{"compound": "H transfer from adsorbed cyclo[CH2CH2CHCHCH] to the Ir(100) surface to form adsorbed cyclopentadiene", "method": "harmonic transition-state theory on optB88-vdW//rev-vdW-DF2", "remark": "the same calculation in rev-vdW-DF2 missed its lab check on barriers", "200 °C forward rate constant, log10(k/s⁻¹)": 11.8, "300 °C forward rate constant, log10(k/s⁻¹)": 12.1, "400 °C forward rate constant, log10(k/s⁻¹)": 12.2, "log10 of the reverse rate constant in s⁻¹ at 300 °C, per site at unit coverages": 4.8}
{"compound": "the reaction (CH3)2NNH2* → CH3N(CH2)NH2* + H* on Rh(111) precovered with 3.0 PF3 per nm²", "system": "1.01 nm² cell", "method": "harmonic transition-state theory on RPBE//rev-vdW-DF2", "remark": "the barrier may be too high, as the path starts above the reactants' lowest state; the layer rearranges into a higher form than its reference, and a lower one may exist; may be too fast, as any rise to the separated fragments isn't counted", "200 °C forward rate constant, log10(k/s⁻¹)": 0.2, "300 °C forward rate constant, log10(k/s⁻¹)": 2.5, "400 °C forward rate constant, log10(k/s⁻¹)": 4.2}